Calculated properties

Within LAK on r²SCAN geometries, an In atom (bonded to 4 O at 2.02 to 2.10 Å) in low-density amorphous InGaZnO₄ (4.75 g/cm³) (melt-quench model no. 2, without defects) (remark: such values missed their lab check, which had only other elements; a learned potential made the glass) is found to have a quadrupole coupling constant C_Q of ¹¹⁵In of -263 MHz.